Simulation summary

formula	symmetry	case	functional	result
palladium silver carbide PdAgC2	P63/mmc, #194	with the lattice vectors of PdAgO2	HSE06	density of states within about 0.2 eV of the Fermi level 0.454 states/eV per atom
D022 Al3Nb	-	-	r²SCAN	density of states within about 0.2 eV of the Fermi level 0.139 states/eV per atom; shear modulus (Hill average) 116.1 GPa; Young's modulus (Hill average) 271.6 GPa; elastic constant C11 267.2 GPa; elastic constant C12 101.0 GPa; elastic constant C13 51.33 GPa
Li-Ga compound Li3Ga	Fm-3m, #225	-2.4% (110) biaxial strain	GGA-PBEsol	density of states within about 0.2 eV of the Fermi level 0.382 states/eV per atom; mean Fermi velocity 8.243 10⁵ m/s; energy relative to the unstrained cell 4.042 meV/atom; mean in-plane stress, positive in tension -1.863 GPa
Mg-Mo-Ru compound MgMoRu2	P4/mmm, #123	-	HSE06	density of states within about 0.2 eV of the Fermi level 0.382 states/eV per atom; mean Fermi velocity 4.351 10⁵ m/s
Sc2MgCAs	P4/mmm, #123	with the lattice vectors of MgSc2CSb	GGA-PBEsol	density of states within about 0.2 eV of the Fermi level 0.427 states/eV per atom; Drude plasma energy (mean over directions) 3.319 eV; Drude plasma energy (in the basal plane) 3.150 eV; Drude plasma energy (along c) 3.634 eV; resistivity times mean free path, ρλ (mean over directions) 19.58 10⁻¹⁶ Ω m²; resistivity times mean free path, ρλ (in the basal plane) 20.54 10⁻¹⁶ Ω m²
Be-Au compound Be2Au	Fd-3m, #227	with the lattice vectors of Be2Cu	r²SCAN	density of states within about 0.2 eV of the Fermi level 0.103 states/eV per atom; Drude plasma energy (mean over directions) 6.634 eV; resistivity times mean free path, ρλ (mean over directions) 13.62 10⁻¹⁶ Ω m²
TaNbZn2	P4/mmm	-	HSE06	density of states within about 0.2 eV of the Fermi level 0.348 states/eV per atom
Ti6SiAs	Pm-3, #200	-	BLYP	density of states within about 0.2 eV of the Fermi level 1.654 states/eV per atom
NiAuCu2	R3m	-	HISS	density of states within about 0.2 eV of the Fermi level 0.275 states/eV per atom; spin polarisation near the Fermi level -21.96 %; largest spin moment on one atom 1.264 μB
ScZrCu2	P4mm	-	LDA	density of states within about 0.2 eV of the Fermi level 0.830 states/eV per atom; mean Fermi velocity 2.875 10⁵ m/s
platinum selenide PtSe	R3m, #160	+3% biaxial strain in (0001), no Poisson relaxation	MS-B86bl	density of states within about 0.2 eV of the Fermi level 0.508 states/eV per atom
Ti-Ir compound TiIr3	Pm-3m, #221	with the lattice vectors of TiNi3	PBEsol+SOC	density of states within about 0.2 eV of the Fermi level 0.469 states/eV per atom
TiTa2Nb3C3	R3	-	LDA	density of states within about 0.2 eV of the Fermi level 0.622 states/eV per atom
vanadium hafnium molybdenum carbide VHf2MoC4	Pmmm, #47	-	r²SCAN	density of states within about 0.2 eV of the Fermi level 0.421 states/eV per atom
Hf-Pt-Ga compound HfPtGa	P63/mmc, #194	-	BEEF-vdW	density of states within about 0.2 eV of the Fermi level 0.547 states/eV per atom
CuAg	Pmmn	on the lattice of AuAg	GGA-PBEsol	density of states within about 0.2 eV of the Fermi level 0.302 states/eV per atom; mean Fermi velocity 10.17 10⁵ m/s; Drude plasma energy (mean over directions) 8.256 eV; resistivity times mean free path, ρλ (mean over directions) 8.415 10⁻¹⁶ Ω m²
palladium copper silicide Pd4CuSi3	P4/mmm, #123	-	r2SCAN+SOC	density of states within about 0.2 eV of the Fermi level 0.336 states/eV per atom
Zr-Ti-Zn compound ZrTiZn	P4/nmm, #129	with the lattice vectors of ZrTiCu	GGA-PBEsol	density of states within about 0.2 eV of the Fermi level 1.058 states/eV per atom; Drude plasma energy (mean over directions) 3.878 eV; Drude plasma energy (in the basal plane) 4.339 eV; Drude plasma energy (along c) 2.733 eV; resistivity times mean free path, ρλ (mean over directions) 10.10 10⁻¹⁶ Ω m²; resistivity times mean free path, ρλ (in the basal plane) 8.224 10⁻¹⁶ Ω m²
Sc2GeTe4	R-3m	-	SCAN	density of states within about 0.2 eV of the Fermi level 0.792 states/eV per atom
TaZr2SiC4	P3m1, #156	-1.5% (11-20) biaxial strain	r²SCAN	density of states within about 0.2 eV of the Fermi level 0.378 states/eV per atom; energy relative to the unstrained cell 5.864 meV/atom; mean in-plane stress, positive in tension -4.280 GPa
ZrHfCS	P-6m2, #187	-	r²SCAN	density of states within about 0.2 eV of the Fermi level 0.189 states/eV per atom
Zr2Ni2GeSi	P4mm	on the lattice of Nb2Ni2GeSi	r2SCAN-L	density of states within about 0.2 eV of the Fermi level 0.580 states/eV per atom
Ti-Nb-Ru compound TiNbRu2	P4/mmm, #123	shear strain of +2.4% between the [100] and [001] directions	revTPSS	density of states within about 0.2 eV of the Fermi level 0.977 states/eV per atom; mean Fermi velocity 3.294 10⁵ m/s; energy relative to the unstrained cell 2.824 meV/atom; shear stress 2.401 GPa
Fe-Co compound Fe7Co	R-3m, #166	-	LDA	density of states within about 0.2 eV of the Fermi level 0.934 states/eV per atom; spin polarisation near the Fermi level 31.49 %; largest spin moment on one atom 2.453 μB